HSE06 hybrid DFT predicts that the Ca3Al2As4 (0 0 1) surface in #15 (outermost layer a half-occupied layer of Ca, subsurface Al, from the bulk band edges) has an electron affinity (EA) of 2.23 eV. r2SCAN+rVV10 with HSE06 band edges predicts that the point defect H(i) in chalcopyrite CdGeAs2 has a donor level (+1/0) above Ev of 0.52 eV and a donor level (+1/0) below Ec of 0.00 eV. r2SCAN with HSE06 band edges gives the point defect Sb(Te) in Be4Te3Se in #115 (1a site, fractional coordinates 0, 0, 0, growth limit where the defect forms most readily) an E_f(q = 0, EF = E_VBM) of 1.38 eV and an E_f(q = -1, EF = E_VBM) of 1.85 eV. r2SCAN meta-GGA predicts that the LiSr4B3N6 (2 1 1) surface in #229 (outermost layer a half-occupied layer of N, subsurface a half-occupied layer of Sr2B2, N, a half-occupied layer of N and LiSr2B, from the bulk band edges) has an ionization energy of 4.02 eV.